Calculated properties

free-standing (100) slab of polar orthorhombic (Pca21) Hf0.5Zr0.5O2 with 6 cation layers, P_s along c, interleaved Hf and Zr atomic layers, double-sided NH3 adsorption, 1 per side per 26 Å² cell by r2SCAN+rVV10 (remark: not checked against measurements) -> surface energy per unit area (mean of both faces, relative to the crystal and free NH3 at 0 K) 1.02 J/m², E_form from bulk monoclinic P21/c and free molecular NH3 at 0 K 309.8 meV per cation, ΔE_bulk of the parent phase relative to the m-phase (P21/c) 38.7 meV per cation, adsorption energy per NH3 relative to the bare film (negative if favorable) -1.356 eV